Calculated properties

| crystal | system | method | remark | E_seg at the most favorable segregation site, relative to a substitutional site in bulk Mo (negative if bound) [eV] |
|---|---|---|---|---|
| Ir-doped Σ13 (510)[001] symmetric tilt grain boundary in bcc Mo | areal solute density 1/0.76 nm⁻² | DFT-r2SCAN | this method missed its lab check | -1.03 |